a learned potential, at 300 K with vibrations, on a structure that the potential relaxed and DFT didn't predicts that YSnSbO6 [P312, #149] has a volume at 300 K with vibrations by a learned potential of 12.93 Å³ per atom.

PBEsol predicts that ZrTiInC [P63mc, #186] has a net moment of 0.00 μB/atom.

r2SCAN gives InSi2P [Pmm2, #25] an electronic permittivity by r2SCAN of 11.08.

DD-r2SCANH with spin-orbit coupling gives BaCaMgWN4 [P-1, #2] a computed band gap of 3.22 eV.

r2SCAN+rVV10 gives Cs4OAt2 [Pbam, #55] a change of the mean refractive index with pressure of 66.18 10⁻³ per GPa, a largest stress-optic coefficient of 37.69 per TPa, a largest acousto-optic figure of merit for longitudinal sound of 123.10 10⁻¹⁵ s³/kg and a largest Brillouin figure n⁷p²/ρv of 486 10⁻⁹ m² s/kg.

r2SCAN predicts that NiBeAs [F-43m, #216] has a net moment of 0.00 μB/atom.

AMSET without the carriers' screening of phonons (r2SCAN's bands fitted to HSE06's, with spin-orbit coupling) gives Au2InGaTe4 [I222, #23] (temperature: 600, bands: hse06, carriers: holes, doping: 19) a mobility of holes at 600 K by AMSET of 13 cm²/(V s), a mobility of holes at 600 K by AMSET along the second-best axis of 9 cm²/(V s), a share of polar phonons in the pure crystal's scattering of holes at 600 K of 76 %, a rate at which polar phonons scatter holes in the pure crystal at 600 K of 97.4 per ps, a mobility with 10¹⁹ holes per cm³ at 600 K by AMSET of 10 cm²/(V s) and a conductivity with 10¹⁹ holes per cm³ at 600 K by AMSET of 17 S/cm.

r2SCAN predicts that Sr2AuScO4 [I4/mcm, #140] has a net moment of 0.00 μB/atom.

r2SCAN predicts that Zn2VN3 [Imm2, #44] has a bulk modulus of 173 GPa.

PBEsol gives BaHg5 [P6/mmm, #191] a net moment of 0.00 μB/atom.

r2SCAN predicts that the (20-21) surface of Sr2IrIn2As3 [P-6m2] has a surface energy of 0.81 J/m2.

r2SCAN+rVV10 predicts that Ru2GeTe [Pmc21, #26] has a net moment of 0.01 μB/atom.

r2SCAN predicts that SrCoSi3 [I4mm, #107] has an energy of formation of -0.35 eV/atom.

r2SCAN+rVV10 predicts that As2Te2Se [R-3m, #166] has a bulk modulus of 36 GPa.

r2SCAN gives YIrGe [Pnma] a net moment of 0.00 μB/atom.

derived from AMSET without the carriers' screening of phonons (r2SCAN's bands fitted to HSE06's, with spin-orbit coupling), and from the phonons' Boltzmann equation (r2SCAN+rVV10) gives Sr2ZnAs2 [Ibam, #72] (temperature: 300) a peak figure of merit with holes at 600 K for the lattice scaled from 300 K of 0.28.